Calculated properties

## MgPt₄Al₄ (R-3m, no. 166), wavelength: 633, thickness: 10
PBE, from the optical spectrum results
Drude plasma energy ħω_p: 5.46 eV

## W₂BeB (Amm2, no. 38)
r2SCAN, from the optical spectrum results
Drude plasma energy ħω_p: 6.07 eV

## HfVSb (I4/mmm, no. 139), wavelength: 480, thickness: 10
r2SCAN, from the optical spectrum results
Drude plasma energy ħω_p: 2.74 eV

## Pd₄ZnAl₃ (R-3m, no. 166)
r2SCAN, from the optical spectrum results
Drude plasma energy ħω_p: 7.80 eV

## Na₂Pt₂B (P4/mbm, no. 127)
r2SCAN, from the optical spectrum results
Drude plasma energy ħω_p: 4.02 eV

## SrCdIn (Pnma)
r2SCAN, from the optical spectrum results
Drude plasma energy ħω_p: 3.41 eV

## Na₄Bi₂Te (I4/mmm, no. 139)
r2SCAN, from the optical spectrum results
Drude plasma energy ħω_p: 5.22 eV

## Sn₂Sb₁₂P₇ (P-3, no. 147)
r2SCAN, from the optical spectrum results
Drude plasma energy ħω_p: 2.97 eV

## Li₃MgAu₂In₂ (P-4m2, no. 115)
r2SCAN, from the optical spectrum results
Drude plasma energy ħω_p: 7.19 eV

## Mg3B2 (P63/mmc), wavelength: 830, thickness: 10
r2SCAN, from the optical spectrum results
Drude plasma energy ħω_p: 5.22 eV

## Sc₂HfSe₃S (Amm2, no. 38)
r2SCAN+rVV10, from the optical spectrum results
Drude plasma energy ħω_p: 3.78 eV

## ZrNi₂P₂ (I4/mmm, no. 139)
r2SCAN, from the optical spectrum results
Drude plasma energy ħω_p: 3.97 eV